{"compound": "3C-gallium phosphide", "system": "on the lattice of AlP", "method": "HSE06@PBE", "computed Eg^dir [eV]": 2.440, "expt.": "unstrained GaP (zincblende, F-43m): smallest direct gap 2.78 eV (300 K)"}